Calculated properties

## YScZrPbB₃N (P-6m2, #187)
DFT (r2SCAN) results
shear modulus: 84 GPa
Young's modulus: 206 GPa

## BaSc4Ir3Cu (P4/nmm)
DFT (r2SCAN) results
shear modulus: 26 GPa
Young's modulus: 61 GPa